According to rVV10+SOC, a two-dimensional structure of Li2UBr6 in #163 (2-layer) (remark: not the ground state) has a max. atomic spin moment m_s of 1.852 μ_B and a maximum absolute site-resolved orbital moment m_orb of 1.604 μ_B. According to DFT-r2SCAN, a neutral Nb antisite on the Bi site (Nb_Bi) in Ba2BiNbO6 in #87 (periodic cell with 40 atoms) (remark: doubtful) has a max. atomic spin moment m_s of 0.761 μ_B. At the DFT-r2SCAN level, the (100) surface of LiFeCl4 in I-4 (8.4 Å film) shows a max. atomic spin moment m_s of 3.907 μ_B. At the DFT-HSE06 level, Fe2CoGa in #123 shows a max. atomic spin moment m_s of 3.085 μ_B. According to WC, the neutral Ca self-interstitial (Ca_i) in CaZnAsH in #166 (periodic cell with 56 atoms) has a max. atomic spin moment m_s of 0.000 μ_B. According to DFT-r2SCAN, In incorporated on the Nb sublattice (In_Nb) in rhombohedral potassium metaniobate (site fraction 1/7) has a max. atomic spin moment m_s of 0.167 μ_B. At the DFT-r2SCAN level, a neutral Ga vacancy (site 6 of 6) in Ga3AlP4 in P3m1 (48-atom cell) shows a max. atomic spin moment m_s of 0.407 μ_B. At the DD-RSH-CAM level, Ta incorporated on the Hf sublattice (Ta_Hf) in HfGaF5 in #15 (site fraction 1/4) (remark: doubtful: differences from other cells or methods may come from unequal k-meshes, smearings or other settings) shows a max. atomic spin moment m_s of 0.477 μ_B. At the PBEsol+U level, americium(III) oxychloride in #129 shows a max. atomic spin moment m_s of 5.340 μ_B. At the HISS level, Cr5S8 in #12 (remark: not the ground state) shows a max. atomic spin moment m_s of 3.035 μ_B. At the rVV10 level, a two-dimensional structure of plutonium(III) bromide in #63 (2-layer) shows a max. atomic spin moment m_s of 4.811 μ_B. According to HISS, BaRuPtO6 in P312 has a max. atomic spin moment m_s of 1.724 μ_B. At the DFT-HSE06 level, the BaCoTe2O8(100) surface in #12 (8.5 Å thick layer) shows a max. atomic spin moment m_s of 2.014 μ_B. At the DD-PBE0 level, Zr incorporated on the Ca sublattice (Zr_Ca) in powellite (calcium molybdenum oxide) (site fraction 1/4) (remark: doubtful: the result may have an error that comes from the set-up or the analysis) shows a max. atomic spin moment m_s of 0.516 μ_B. At the optPBE-vdW level, Cs2KMoBr3Cl3 in #42 shows a max. atomic spin moment m_s of 2.445 μ_B. At the r2SCAN+rVV10 level, MgVO3 in #63 shows a max. atomic spin moment m_s of 0.788 μ_B. At the DFT-PBEsol level, Ti substituting for Y in Y6MoO12 in R-3 (1 in 12) (remark: doubtful: differences from other cells or methods may come from unequal k-meshes, smearings or other settings) shows a max. atomic spin moment m_s of 0.323 μ_B. At the PBEsol+U level, the TlCrOsO6(11-20) surface in #149 (10.2 Å thick layer) shows a max. atomic spin moment m_s of 2.550 μ_B. According to DFT-r2SCAN, Mn incorporated on the Mg sublattice (Mn_Mg) in wolframite-type magnesium wolframate (site fraction 1/4) (remark: doubtful: differences from other cells or methods may come from unequal k-meshes, smearings or other settings) has a max. atomic spin moment m_s of 4.237 μ_B. At the DFT-HSE06 level, VHf2SeS5 in #8 shows a max. atomic spin moment m_s of 1.099 μ_B. At the HISS level, a (11-20) slab of potassium hexafluoroiridate(V) in #166 (15.2 Å thick layer) shows a max. atomic spin moment m_s of 1.177 μ_B. At the r2SCAN+rVV10 level, CaFeSbO5 in #15 shows a max. atomic spin moment m_s of 3.828 μ_B. At the DFT-PBEsol level, the RbMgCrBr6(11-20) surface in #149 (6.6 Å thick layer) shows a max. atomic spin moment m_s of 2.768 μ_B. At the DFT-r2SCAN level, a (11-20) surface slab of PtNiO2 (thickness: approx. 7 Å, indexing: ordered cell, substitution: Cr for outermost Ni) (remark: doubtful: the result may have an error that comes from the set-up or the analysis) shows a max. atomic spin moment m_s of 2.383 μ_B.